Computed values

| crystal | symmetry | theory | result |
|---|---|---|---|
| RhSn11Ge3SbO32 | Fmm2 | DFT-r2SCAN | calculated band gap including spin-orbit coupling 0.32 eV |
| triclinic TlCu₁₂Al₁₁Te₁₂S₁₂ | P1 | B3LYP | calculated band gap including spin-orbit coupling 1.09 eV; D_calc 4.54 g/cc; formation energy ΔE_cp relative to the most competing phases 86 meV atom⁻¹ |